According to a study of an altermagnet's splitting in HSE06 (with r2SCAN's k-mesh correction), CrCuSrF7 in Imma (remark: from a coarse k-mesh) has an average altermagnetic splitting ⟨ΔE⟩ from HSE06 of 0.079 eV.

At the r2SCAN meta-GGA level, Pa2CuGa6 in Fm-3m shows an enthalpy of formation of -0.33 eV atom⁻¹.

At the r2SCAN+rVV10 level, SnLiKTe2 in Pnma shows a cell volume per atom of 32.8 A^3/atom.

According to HSE06 hybrid DFT, BiRa2I in Fd-3m has a calculated E_gap of 1.35 eV.